diamond cubic Si in Fd-3m, Cu on Si's site, charge 0, spin 1/2, about Cs symmetry, nucleus: Si with 4 Si at 2.36 to 2.37 Å, 4.46 Å from the atom with the most spin, mean of 2 alike by DD-PBE0 on HSE06 geometries (remark: not the lowest state that a search found; not HSE06's ground state; may be spin-contaminated; sensitive to the k-mesh; rough, as it's sensitive to the k-mesh; the isotropic part lacks core polarization) → isotropic HFCC of ²⁹Si -9.48 MHz, axial spin-dipolar term b of the ²⁹Si A-tensor (A∥ = a_iso + 2b) -2.98 MHz